DFT results

α-quartz SiO2 (P3221, no. 154), F-vacancy pair (F_O–V_O), overall spin moment 0 μB when the defect charge is +3, 1 μB when it is +2, metastable arrangement when it is +2
functional: r2SCAN
remark: one charge is never the lowest (negative U); the pair isn't bound at some charges; an unsure charge correction; one vibration describes it poorly; such values missed their lab check
Huang Rhys factor (charge +3, from the geometry of charge +2): 59
effective phonon energy (charge +3, along the +3/+2 configuration coordinate): 32 meV
effective phonon energy (charge +2, along the +3/+2 configuration coordinate): 20 meV